Crystal & Space group & Case & Theory & Remark & Result & lab value \\
\hline
HgBiAs & P3m1 & (11-20) surface, 8.2 Å film & DFT (LDA) & - & valence band maximum below the vacuum level 4.74 eV & - \\
CuO & #131 & $\mathrm{Pd_{Cu}}$, 25% Pd & DFT-PBEsol & - & D(E) averaged from about 0.4 eV below to about 0.4 eV above E$_{F}$ 0.558 states/eV per atom & - \\
Br$_{4}$Cs$_{2}$InK & #10 & neutral $\mathrm{Cs_{K}}$, 32-atom cell, from the pure elements & DFT-r2SCAN & doubtful: it includes the strain energy of another functional's geometry & defect formation enthalpy ΔH$_{f}$ 0.13 eV & - \\
BiFe$_{2}$O$_{6}$Sc & #38 & neutral $\mathrm{V_{O}}$ (next to 2 Fe and 1 Sc), 30-atom cell & TASK & not the ground state & net magnetic moment of the simulation cell (spin only) 28 μB; highest spin moment of any atom 4.139 μB & - \\
Ga$_{3}$In$_{3}$S$_{8}$ & #44 & neutral $\mathrm{V_{Ga}}$ (6-fold site), 28-atom cell & HISS & - & D(E) averaged from about 0.4 eV below to about 0.4 eV above E$_{F}$ 0.076 states/eV per atom & - \\
Y6RhIn2 & P-62m & neutral In-on-Y antisite (14-fold site), 27-atom cell & v2-sregTM & - & D(E) averaged from about 0.4 eV below to about 0.4 eV above E$_{F}$ 1.167 states/eV per atom & - \\
Li2TiN2 & P-3m1 & (11-20) surface, 9.1 Å film & GAM & - & surface energy σ 0.96 J m-2 & - \\
blue gold (AuIn$_{2}$) & - & - & r²SCAN+SOC & - & ΔE$_{f}$ -0.33 eV per atom & formation enthalpy = -18 kcal/mol (298.15 K) \\
Ta2CuPtPd12 & I4/mmm & - & r²SCAN+SOC & doubtful: it includes the strain energy of another functional's geometry & ΔE$_{f}$ -0.33 eV per atom & - \\
B$_{5}$N$_{4}$P & #82 & (100) facet, 6.0 Å film & mBEEF & doubtful: it includes the strain energy of another functional's geometry & surface energy σ 2.75 J m-2 & - \\
As$_{2}$In$_{4}$PSb & #115 & neutral $\mathrm{V_{P}}$, 32-atom cell, from the pure elements & DFT-r2SCAN & - & defect formation enthalpy ΔH$_{f}$ 2.78 eV & - \\
Al$_{6}$Ga$_{2}$Sr & #123 & - & WC & - & D(E) averaged from about 0.4 eV below to about 0.4 eV above E$_{F}$ 0.413 states/eV per atom & - \\